{"compound": "C6N4", "space_group": "P21/c, No. 14", "method": "r2SCAN+D3(BJ)", "shear modulus (Hill average) [GPa]": 5.14, "Young's modulus (Hill average) [GPa]": 13.05, "Poisson's ratio (Hill average)": 0.270}
{"compound": "CuInSe2", "space_group": "R3m, No. 160", "experimental value": "CuInSe2 (chalcopyrite, I-42d): density = 5.77 g/cm³", "method": "r2SCAN", "density [g/cm³]": 5.686, "mean distance to the nearest neighbour [Å]": 2.473}
{"compound": "AsGa2N", "space_group": "R3m, No. 160", "method": "PBEsol+SOC", "density of states within about 0.2 eV of the Fermi level [states/eV per atom]": 0.117}
{"compound": "ordered Al0.625Ga0.375N", "space_group": "C222, No. 21", "system": "+0.75% strain applied along the [100] axis", "method": "r2SCAN", "volume [Å³ per atom]": 8.7}
{"compound": "ordered Mg0.25Zn0.75S0.25Te0.75", "space_group": "R3m, No. 160", "method": "TPSSh", "calculated smallest direct gap [eV]": 1.461}
{"compound": "Zr2Ta3NbN2", "space_group": "P4mm", "system": "+1.6% biaxial strain in the (001) plane, other dimensions held", "method": "r2SCAN+SOC", "density of states within about 0.2 eV of the Fermi level [states/eV per atom]": 0.623, "energy relative to the unstrained cell [meV/atom]": 10.84, "mean in-plane stress, positive in tension [GPa]": 6.720}
{"compound": "MoPt2Se3Te3", "space_group": "P3m1, No. 156", "method": "r2SCAN+rVV10", "volume [Å³ per atom]": 23.7}
{"compound": "Cs2HgS4Sn", "space_group": "C2, No. 5", "method": "MACE-MPA-0 (machine-learned potential)", "energy of formation [eV per atom]": -0.74}
{"compound": "Co4Ga5Rh", "space_group": "P4/mmm, No. 123", "system": "+0.5% strain applied along the [001] axis", "method": "PBEsol", "density of states within about 0.2 eV of the Fermi level [states/eV per atom]": 0.555, "spin polarisation near the Fermi level [%]": 21.44, "largest spin moment on one atom [μB]": 0.186, "energy relative to the unstrained cell [meV/atom]": 0.202, "uniaxial stress, positive in tension [GPa]": 0.715}
{"compound": "CoCN2", "space_group": "P63/mmc", "method": "LDA", "volume [Å³ per atom]": 8.3}
{"compound": "ordered Cs0.5K0.5IO3", "space_group": "Pm, No. 6", "system": "+1.5% biaxial strain parallel to (001)", "method": "r2SCAN", "mean electron mass [electron masses]": 0.62}
{"compound": "CGe2Si5", "space_group": "P3m1, No. 156", "system": "at 12 GPa", "method": "r2SCAN", "volume [Å³ per atom]": 16.4}